First-principles data

Task: estimate the r²SCAN+rVV10 result for a full inhibitor layer of aniline (bound by aniline + OH* → C6H6N* + H2O) on hydroxylated w-ZnO(0001) with 5.6 bridging OH nm⁻² (1.44 nm² cell, 4.9 molecules per nm²) (remark: the full layer is unfavourable at 200 °C and 100 Pa).
Answer: mean length of the N-Zn bonds to the surface 2.07 Å, mean Bader charge of a molecule's largest adsorbed fragment -0.59 e and change in the cell's dipole moment from the uninhibited surface (positive if its positive end points outward) -1.17 e Å